First-principles data

[HSE06] Cu1 Pt1 Sn2 Sr1 (space group No. 119) (remark: without LO-TO splitting): highest optical phonon frequency at Γ = 179 1/cm
[PBEsol] Cu1 Nb1 Ru1 (space group No. 107) (remark: without LO-TO splitting): highest optical phonon frequency at Γ = 241 1/cm
[r²SCAN+rVV10] As1 Be1 Cs1 (space group No. 129): computed bandgap = 0.83 eV
[LAK] Al2 Ga1 In1 Sb4 (space group No. 38) (remark: doubtful: it includes the strain energy of another functional's geometry): formation energy = -0.25 eV atom⁻¹
[rev-vdW-DF2] Ca1 Cu1 Ga3 (space group No. 22): DOS within ~0.4 eV of EF = 0.341 states/eV per atom
[PBEsol0] In2 N5 Sc2 Y1 (space group No. 160): stiffness matrix element C33 = 393.2 GPa, stiffness matrix element C44 = 102.2 GPa, Poisson's ratio (Hill) = 0.254, longitudinal acoustic velocity (polycrystalline average) = 7.526 km s⁻¹, isotropic aggregate VS = 4.321 km s⁻¹, Debye temperature (elastic) = 621.9 K
[HSE06] In1 N1 Ti2 (space group No. 160): DOS within ~0.2 eV of EF = 0.415 states/eV per atom, average electron speed at the Fermi level = 3.835 10⁵ m/s
[r2SCAN] InAl3P3As (space group Pmm2), +0.75% biaxial strain in the (001) plane: static dielectric constant κ = 10.4
[TASK] Cd2SeTe (space group R-3m): DOS within ~0.2 eV of EF = 0.161 states/eV per atom, average electron speed at the Fermi level = 3.694 10⁵ m/s
[PBEsol] KAlO2 (space group C2) (remark: without LO-TO splitting): highest optical phonon frequency at Γ = 821 1/cm
[PBEsol+D3(BJ)] O6 Si1 Sn1 Sr2 (space group No. 4) (remark: doubtful: it includes the strain energy of another functional's geometry): formation energy = -2.62 eV atom⁻¹
[HSE06] Fe1 Ga1 (space group No. 63) (remark: not the ground state): computed bandgap = 0.00 eV